Task: estimate the vdW-DF result for the neutral O vacancy (V_O) (site 3 of 3) in Ti2LaKO6 (P4/mmm, tetragonal) (40-atom supercell) (remark: doubtful: the moment doesn't fit the electron count, so bands are partly filled on this k-mesh).
Answer: net spin moment of the cell 0.538 μB and largest spin moment on one atom 0.129 μB

Q: What does SevenNet-l3i5 (machine-learned potential) give for Hf3SnO8 (P2, monoclinic)?
A: The volume is 12 Å³/atom.

Task: estimate the DFT-r2SCAN result for ordered Si0.5Ge0.5 (P6_3mc, hexagonal).
Answer: lattice constant a 3.916 Å and lattice constant c 12.85 Å

Task: estimate the MACE-MPA-0 (machine-learned potential) result for Cu2NiCo2 (Immm, orthorhombic).
Answer: formation energy 0.1 eV/atom

Q: What does MACE-MPA-0 (machine-learned potential) give for the (10-10) Mo2Nb surface (P-3m1, trigonal) (d_slab = 7.7 Å)?
A: The surface energy is 3.0 J/m2.

Task: estimate the DFT-PBE result for the (110) surface of TiHfCN (P4/mmm) (4.4 Å film).
Answer: surface energy 1.6 J/m2

Task: estimate the SevenNet-l3i5 (machine-learned potential) result for Pb2Au4Zr3 (P-62m, hexagonal).
Answer: elastic constant C11 -120.5 GPa, elastic constant C12 334.2 GPa, elastic constant C13 82.17 GPa, elastic constant C33 90.83 GPa, elastic constant C44 24.45 GPa and highest zone-centre vibration of the computed cell 142.9 cm⁻¹

Q: What does PBE+D3(BJ) give for ordered Si1.5Ge0.5C (I-4m2, tetragonal)?
A: The density of states within about 0.2 eV of the Fermi level is 0.186 states/eV per atom.